* Sc3FeC3 [Cmcm], Pt atom occupying a Fe lattice site (Pt(Fe)), 1 in 4: r²SCAN density of states N(E) averaged over approximately EF ± 0.4 eV 0.454 states/eV per atom, spin polarisation of the electronic states near the Fermi level 12.28 %, cell spin magnetic moment 3.728 μ_B, largest local magnetic moment (spin contribution) 1.493 μ_B
* SrMgAl4 [P6/mmm], (10-10) facet, 8.0 Å film: HLE17 (remark: doubtful) density of states N(E) averaged over approximately EF ± 0.2 eV 0.465 states/eV per atom
* LaPdSi [P6_3/mmc], Sn atom occupying a Si lattice site (Sn(Si)), 1 in 8: r2SCAN+SOC density of states N(E) averaged over approximately EF ± 0.4 eV 0.715 states/eV per atom
* Ga4Al2N5P [Cm], C substituting for P, 1 in 6: SevenNet-l3i5 (machine-learned potential) substitution energy -0.56 eV